1. ScAsS3 (No. 62), antisite Sc on the As sublattice, growth conditions most conducive to defect formation: r²SCAN+rVV10 with HSE06 band edges formation energy E_f of the defect with charge +2 for a Fermi level at the top of the valence band 0.62 eV, formation energy E_f of the defect with charge 0 for a Fermi level at the top of the valence band 0.60 eV
2. Sc4Se3S2 (C2/m), (31-2) surface, ending in Sc4Se3S2 over Sc4Se3S2: r²SCAN vacuum work function 3.42 eV
3. chalcostibite-type CuSbSe2, substitutional Sn impurity at the Sb site, growth conditions most conducive to defect formation: r²SCAN+rVV10 with HSE06 band edges formation energy E_f of the defect with charge 0 for a Fermi level at the top of the valence band 0.85 eV, formation energy E_f of the defect with charge -1 for a Fermi level at the top of the valence band 0.88 eV
4. w-AlN, Y–Li complex (Y(Al)–Li(Al)): PBE0 (remark: the host may rearrange around Li_Al–Y_Al(+2); the host may rearrange around Li_Al–Y_Al(+1)) E(+2/+1) - E_VBM 0.43 eV
5. RbNa7Co2O6 (No. 12), (110) face, a half layer of Rb termination above Na, from the bulk band edges: HSE conduction band minimum below the vacuum level 0.31 eV
6. ordered SrIn0.5Ga3.5 (No. 115), (112) face, 2 Ga termination above Sr2InGa3: r²SCAN direction-averaged surface stress (tensile positive) 2.0 N/m
7. Ca3CrN3 (No. 63), (110) face, Ca termination above N and Ca: r²SCAN vacuum work function 2.79 eV
8. La2Ru3Ge5 (No. 72), neutral La-site vacancy, in the lanthanum-rich limit: r²SCAN E_f (unrelaxed) 5.04 eV, change in total magnetization 0.0 μ_B